Simulation summary

With r²SCAN, we obtain for the (10-10) surface plane of ZnAl2 intermetallic (space group P-3m1, #164) a workfunction of 4.27 eV.
With PBEsol, we obtain for the (112) surface plane of hafnium copper germanide (HfCuGe) (space group I4/mmm, #139) a workfunction of 4.56 eV.
Calculations on the (101) surface plane of YPd2Ga intermetallic (space group Pnma, #62) with r²SCAN yield a workfunction of 3.14 eV.
With r²SCAN, we obtain for a Hf8C2N3(11-1) slab (space group C2/m, #12) a workfunction of 3.55 eV.
With r2SCAN+rVV10, we obtain for the (100) surface plane of iron niobium selenide (FeNbSe3) (space group P2_1/m, #11) a workfunction of 5.41 eV.
Calculations on the (10-14) surface plane of Mn4Co5Ga intermetallic (space group R-3m, #166) with r²SCAN yield a workfunction of 4.07 eV.
With r²SCAN, we obtain for a Sc8C2N3(221) slab (space group C2/m, #12) a workfunction of 2.83 eV.
With LDA, we obtain for the (001) surface plane of yttrium zirconium germanide (Y2Zr3Ge4) (space group Pnma, #62) a workfunction of 3.97 eV.
In experiments on Nb3B2 (P4/mbm), the work function is 3.37 eV (298 K). With r²SCAN, we obtain for the (201) surface of Nb3B2 (space group P4/mbm) a workfunction of 4.20 eV.
With r²SCAN, we obtain for the (013) surface of NbRhSi (space group Pnma) a workfunction of 4.34 eV.
Calculations on the (201) surface plane of Sc2Au intermetallic (space group Pnma, #62) with r²SCAN yield a workfunction of 3.34 eV.
Calculations on the (102) surface plane of BaAu intermetallic (space group Pnma, #62) with r²SCAN yield a workfunction of 2.41 eV.
Calculations on the (130) surface plane of tungsten cobalt boride (W3CoB3) (space group Cmcm, #63) (no spin) with r²SCAN yield a workfunction of 4.88 eV.
With r²SCAN, we obtain for the (132) surface plane of Cu6Al5 intermetallic (space group Cmmm, #65) a workfunction of 4.65 eV.
With r²SCAN, we obtain for the (110) surface plane of thulium nickel silicide (TmNiSi2) (space group Cmcm, #63) (no spin) a workfunction of 3.44 eV.
With r²SCAN, we obtain for the (021) surface of PdZnIn (space group Cmcm) a workfunction of 4.34 eV.
With r²SCAN, we obtain for the (201) surface plane of zirconium tantalum carbide (Zr2Ta2C3) (space group C2/m, #12) a workfunction of 3.70 eV.
Calculations on a CaBe2Ge2-type ThNi2P2(111) slab (no spin) with r²SCAN yield a workfunction of 3.89 eV.
With r²SCAN, we obtain for the (121) surface of Ti3Ni4Si4 (space group Immm) (no spin) a workfunction of 4.62 eV.
Calculations on the (201) surface plane of hafnium oxide (Hf4O) (space group P2/m, #10) with r2SCAN+rVV10 yield a workfunction of 3.86 eV.
Calculations on the (010) surface plane of YAu intermetallic (space group Cmcm, #63) with r2SCAN+rVV10 yield a workfunction of 3.45 eV.
With r²SCAN, we obtain for a TiAsTe(011) slab (space group Immm, #71) a workfunction of 4.98 eV.
With r2SCAN+rVV10, we obtain for the (100) surface plane of La5Pb2Sn2 intermetallic (space group Cmce, #64) a workfunction of 4.21 eV.
Calculations on the (101) surface of Ti2Mo3Si3 (space group I4/m) with r²SCAN yield a workfunction of 3.95 eV.